OsCrO4 [P21212, orthorhombic]
functional: HSE06
computed direct band gap: 1.90 eV

GaZnCuS3 [I212121, orthorhombic]
functional: HSE06
computed direct band gap: 2.31 eV
computed Eg^SOC: 2.31 eV